compound, symmetry, system, functional, remark, result
CoAl(110) slab with Al/Co termination and a CO adsorbate layer, -, 0.91 nm² cell, r2SCAN+rVV10//rev-vdW-DF2, not checked against measurements; the program warned about an electronic state; the slab's lower magnetic state isn't used, mean adsorption energy per adsorbate at 4.4 per nm² (negative values mean binding) -2.53 eV
SiH3SiH2(ads) on CoSi2(111) with Si termination and a precoverage of 16.1 Si/nm², -, 1.12 nm² cell, r2SCAN+rVV10//rev-vdW-DF2, the same calculation in rev-vdW-DF2 missed its lab check on clean surfaces, formation energy with SiH4(g) and H2(g) as reference states -0.87 eV
wurtzite AlN with Be on 4.17% of the cation sites and Zr on 4.17% of the cation sites, -, "stress-free, one quasi-random Al44Be2Zr2N48 cell", r2SCAN+rVV10, -, volumetric mass density 3.408 g cm⁻³; effective polar phonon wavenumber perpendicular to c 653 cm-1; effective polar phonon frequency along c 591 cm-1
"Ga–Tl pair (neutral atoms, isolated)", -, "lowest electronic state found, relative to the separate atoms", scalar-relativistic PBE0, "not checked against measurements; lacks spin-orbit coupling, which matters here", two-body interaction energy at 1.1 Å separation 133.2 eV; two-body interaction energy at 1.2 Å separation 84.22 eV; two-body interaction energy at 1.3 Å separation 53.71 eV; two-body interaction energy at 1.4 Å separation 34.43 eV; two-body interaction energy at 1.5 Å separation 22.06 eV; two-body interaction energy at 1.6 Å separation 14.02 eV
"hydroxylated α-Al2O3(0001), with 15.3 bridging OH per nm²", -, "reaction O-H* + O-AlCl2* → (O)2AlCl* + HCl (later ligand exchange; following O-H* + AlCl3 → O-AlCl2* + HCl; the grafted Al is bonded to one O and two OH of the surface), 1.37 nm² cell", RPBE//r2SCAN+rVV10, r2SCAN+rVV10 missed its lab check on barriers; the saddle covers only part of the step, "E_act 0.55 eV; reverse barrier from the adsorbed products 0.20 eV; overall barrier height, largest energy difference between any state and a later, higher one, counting desorption 0.55 eV"
"Os–Pb pair (neutral atoms, isolated)", -, "lowest electronic state found, relative to the separate atoms", scalar-relativistic Hartree-Fock, not checked against measurements, two-body interaction energy at 1 Å separation 368.5 eV; two-body interaction energy at 1.1 Å separation 238.2 eV
amorphous InGaZnO4 of low density (5.53 g/cm³), -, "O atom (of a hydroxyl; neighbours Zn at 1.87 Å (which has 4 O), Zn at 1.93 Å (4 O); H at 0.989 Å; 0.99 Å from the defect) at interstitial H (charge +1; as a hydroxyl; nearest metals Zn at 2.4 Å, Zn at 2.5 Å, Zn at 2.7 Å, In at 3.1 Å and Ga at 3.4 Å)", DFT-r2SCAN, "such values missed their lab check; a learned potential made the glass; includes a lasting rearrangement of the glass; the sign means little, as η is near 1", ¹⁷O quadrupolar coupling constant C_Q 4.97 MHz; asymmetry parameter η of the electric field gradient tensor 0.87
Al3≡N• dangling bond near the Al2O3/Al0.25Ga0.75N(0001) interface, -, "1.1 Å into the Al0.25Ga0.75N from interface 2, the N face, (000-1), of Al0.25Ga0.75N against Al2O3, total charge 0, reaction: N• + H2 → N-H + H", RPBE, "one path at one site in one model; the start was held apart, and is no minimum; the H2 is bound to the site; the released atom ends up bonded, not free; not checked against measurements", energy change of the reaction (products minus reactants) -0.60 eV
gaseous Ru(dmbd)(CO)3, -, "name: tricarbonyl(2,3-dimethylbutadiene)ruthenium", ωB97M-V//ωB97X-D3(BJ), -, "Ru 4d AO contribution to the excess-electron MO (rearranged anion) 38 %; C 2p AO contribution to the excess-electron MO (rearranged anion) 30 %; C 2s AO contribution to the excess-electron MO (rearranged anion) 12 %; O 2p AO contribution to the excess-electron MO (rearranged anion) 9 %; added-electron MO fraction not in occupied free-atom subshells, rearranged anion 8 %; root-mean-square (RMS) radius of the attached electron's orbital in the structurally rearranged anion 2.0 Å"
amorphous In-Zn-O with In:Zn = 1:3, -, "O atom (bonded to 1 In and 3 Zn; 3.54 Å from the defect) at an O vacancy (charge 0; the missing O was bonded to 2 In and 2 Zn; nearest metals Zn at 1.6 Å, In at 2.0 Å, Zn at 2.2 Å, In at 2.6 Å and Zn at 2.7 Å)", HSE06 on r2SCAN geometries, such values missed their lab check; a learned potential made the glass; it may ionize in a larger cell, ¹⁷O quadrupolar coupling constant C_Q -2.50 MHz
rock-salt polymorph of MgO, -, "(111) film at -2% biaxial strain, space group R-3m, pseudocubic axes a ≤ b ≤ c", DFT (LDA), the same calculation in r2SCAN+rVV10 missed its lab check; r2SCAN+rVV10 missed a lab check of how strain shifts anatase's soft mode, soft-mode frequency along the a axis 444 cm-1; wavenumber of the soft transverse optical phonon polarised along b 444 cm-1; soft-mode frequency along the c axis 444 cm-1; soft-mode dielectric strength normalised to the sum over all polar phonons (E ∥ a) 0.67; fractional soft-mode contribution to ε_ion along b 0.67; c-axis soft-mode contribution normalized to the c-axis ionic dielectric constant 0.67
gas-phase dissociative electron attachment e⁻ + SiMe3Et → SiMe2Et⁻ + CH3, -, -, PBE0-D3(BJ)//ωB97X-D3(BJ), not checked against measurements, thermochemical reaction threshold ΔE(0 K) 3.02 eV
RuAl(110) (clean surface), -, "surface Al atom (bonded to 6 Ru and 3 Al, and to 2 C of the adsorbate; 0.3 Å below the adsorbate-free surface's top heavy atom) beside reacted HfCp(NMe2)3 (split into C11H22HfN3 (on Al and Ru) and H (on Ru)), coverage 1.00 per nm²", RPBE ΔSCF on r2SCAN+rVV10 geometries, "its lab check passed, but had no case like this; its calibration, in a metal, may not carry over; other products may be lower", binding energy Eb of the aluminum 2p3/2 level with respect to the Fermi energy after calibration to one experimental line 72.01 eV
beta-molybdenum disilicide, "P6222, No. 180", Na_{i} defect, DD-RSH-CAM, an unsure finite-size correction; the carriers may be the host's own; a lower state may be missing; this method missed its lab check, transition level ε(+/0) measured from the VBM 0.13 eV; transition level ε(+/0) measured down from the CBM 0.23 eV
gas-phase formation of TaHI4 and AlH2I from TaI5 and AlH3 via ligand exchange, -, -, ωB97M-V//ωB97X-D3(BJ), -, "κ_Eckart (highest TS, 100 °C) 1; κ_Eckart (highest TS, 200 °C) 1; κ_Eckart (highest TS, 300 °C) 1; κ_Eckart (highest TS, 400 °C) 1"
zinc-blende boron nitride, -, "C_{N}-Vac_{N} pair, charge 0, atom: C with 4 B at 1.51 to 1.58 Å, part of the defect", PBEsol ΔSCF on r2SCAN geometries, such values missed their lab check, C 1s core-level shift with respect to C_N in the -1 charge state 0.95 eV
gas-phase dissociation GaMe(SMe)⁻ → Ga(SMe)⁻ + CH3, -, -, ωB97M-V//ωB97X-D3(BJ), not checked against measurements, dissociation energy at 0 K 2.54 eV
pristine W(110), -, "bis(tert-butylimido)bis(dimethylamido)molybdenum adsorbed on a full inhibitor layer of (dimethylamino)trimethylsilane (bound by SiMe3(NMe2) → SiC5H14N* + ½ H2; 2.0 per nm²), 1.48 nm² cell", r2SCAN+rVV10, -, shortest H(molecule)–H(inhibitor) distance 2.14 Å; elevation of the precursor's Mo above the highest non-hydrogen atom of the undisturbed layer 3.2 Å; net Bader charge of the adsorbed molecule 0.00 e
gas-phase reaction Ni(iPrCp)2 → Ni(iPrCp) + iPrCp, -, -, a collision-limit estimate on ωB97M(2)//PBE0-D3(BJ), not checked against measurements, log10 of the upper-bound first-order rate constant (s⁻¹) in the high-pressure limit at 200 °C -20.3; log10 of the upper-bound first-order rate constant (s⁻¹) in the high-pressure limit at 300 °C -13.1; log10 of the upper-bound first-order rate constant (s⁻¹) in the high-pressure limit at 400 °C -8.0
SiH2(NEt2)2 adsorbed on α-quartz SiO2(0001) with 9.7 geminal silanols per nm², -, "coverage 0.70 per nm², intact", ωB97M-V//r2SCAN+rVV10, the same calculation in r2SCAN+rVV10 missed its lab check, "energy of adsorption, negative when adsorption is favorable -0.76 eV"
the reaction SiC* → C* + Si* on Al-terminated γ-TiAl(110), -, -, RPBE//rev-vdW-DF2, -, barrier height from the adsorbed reactant to the transition state 0.75 eV
Mo(CO)5 on Mo/N-terminated β-Mo2N(001), -, -, rev-vdW-DF2, -, Bader charge on the adsorbate (net) -2.26 e; Δφ on adsorption at 1.62 nm² per adsorbate 0.76 eV; highest harmonic wavenumber of the adsorbate 1987 cm-1
aqueous-phase scission of the Si-O linkage by HF with H3O⁺ in the Si(CH3)2(OH)-OSiH3 cluster representing a low-κ organosilicate dielectric, -, "3 further explicit waters, etchant at 1 mol/L, its parts already together, direct path with no adduct", LC-ωPBE-D3(BJ)/SMD//B3LYP-D4, this method missed its lab check, ΔG of the reactant complex vs. separated reactants (25 °C) 22.5 kJ/mol; ΔG(25 °C) for separated reactants → TS (Si–O cleavage with Si–F formation and 3 H transfers) 84.4 kJ/mol; Gibbs free energy of the product complex relative to the separated reactants at 25 °C 17.4 kJ/mol
a shorted capacitor of wurtzite GaN (0001) between Pd(111) electrodes, -, "8 cation planes thick, fcc Pd strained to fit the film, abrupt single-domain model", r2SCAN+rVV10, "the same calculation in HSE06 missed its lab check; in GaN, electron barriers came out too high and hole barriers too low", Schottky barrier for electrons ΦBn (P away from the contact) 1.52 eV; electron injection barrier at the electrode to which the polarization points 1.30 eV; depth of the valence-band maximum below the electrode Fermi level (P away from the interface) 0.81 eV; depth of the valence-band maximum below the electrode Fermi level (P toward the interface) 1.03 eV
"Ta(NtBu)(NEt2)3 adsorbed on Si(100)-(2×1), with one OH and one H on each dimer, and every OH on the same side of the row", -, "coverage 0.42 per nm², intact", ωB97M-V//r2SCAN+rVV10, "not checked against measurements; at best metastable, as a reacted form is lower in r2SCAN+rVV10", "energy of adsorption, negative when adsorption is favorable -1.17 eV"
SiO2 on a Si(001) substrate (model #4), -, "Si dangling bond (backed by three Si, a model of the Pb1 centre) near the interface, 0.8 Å into the Si from interface 2", TASK, one site in one model; the same calculation in HSE06 failed its lab check, "effective electron correlation energy, U_eff, of the defect in charge state 0 1.22 eV"
"initially bare α-MoO3(010), after adsorbing 3.1 HF per nm²", -, "reaction HF(g) → HF(surface, split or whole), 1.29 nm² cell", rev-vdW-DF2//r2SCAN+rVV10, not checked against measurements; the slab may be too thin, "average ΔE of reaction over the coverage range from zero to the present coverage -0.37 eV; incremental reaction energy, averaged from 1.5 per nm² up to this coverage -0.46 eV"
amorphous Si3N4 surface with 4.3 NH2 nm⁻² and 4.3 NH nm⁻², -, "MoO2Cl2 adsorbed on a full inhibitor layer of CF3COOH (bound by CF3COOH + NH2* → C2O2F3* + NH3; 3.4 per nm²), 1.16 nm² cell, gas at 10 Pa", transition-state theory on optB88-vdW//r2SCAN+rVV10, not checked against measurements; one patch of a glass that a learned potential made; the slab has a lower form; with estimated vibrations, "log10 θeq of the intact molecule at 400 °C, neglecting reactions -7.5"
an isolated pair of neutral P and I atoms, -, "lowest electronic state found, classical scattering by the repulsive part of the potential, by centre-of-mass energy", scalar-relativistic CCSD(T), not checked against measurements, elastic momentum-transfer cross section Qm at 100 eV 4.54 Å²; elastic momentum-transfer cross section Qm at 300 eV 2.63 Å²; elastic momentum-transfer cross section Qm at 1000 eV 1.33 Å²
Si3Ge (P-4m2) with a substitutional As concentration of 3.8×10²⁰/cm³ (3.12% of Ge lattice sites), -, "ordered alloy, periodic array of neutral dopants, at the undoped r2SCAN lattice, no spin-orbit coupling", TASK on r2SCAN geometries, not checked against measurements, "dopant scattering strength for electrons 0.21 eV from the band edge at scattering vector 0.57 Å⁻¹, as rms matrix element times cell volume 41 eV Å³"
zinc-blende GaAs, F-43m, "H on As's site, neutral, H relaxed off the site, like an interstitial beside a vacancy, 1e20 defects/cm³, 300 K, relaxation-time approximation", r2SCAN + T-matrix and Boltzmann transport, "this method missed its lab check; rough, as an atom is too loosely held to be harmonic", frequency up to which the spectral thermal conductivity integrates to 50% of κ_lat 1.9 THz; phonon mean-free-path threshold below which 50% of heat conduction occurs 29 nm
bare Ru(0001), -, "reaction [CH3O3S]* + Ru(tmm)(CO)3 → [CH3O3S]Ru(tmm)(CO)2* + CO (Ru(tmm)(CO)3 = tricarbonyl(trimethylenemethane)ruthenium) at a full inhibitor layer of methanesulfonic acid (bound by MeSO3H → CH3SO3* + ½ H2; 5.7 per nm²), less one molecule per cell,, 1.57 nm² cell, gas at 10 Pa", transition-state theory on r2SCAN+rVV10, not checked against measurements; with estimated vibrations, "log10(net TOF / s⁻¹) at 150 °C, without competing reactions -11.8; log10(net TOF / s⁻¹) at 250 °C, without competing reactions -9.8; log10(net TOF / s⁻¹) at 350 °C, without competing reactions -8.4"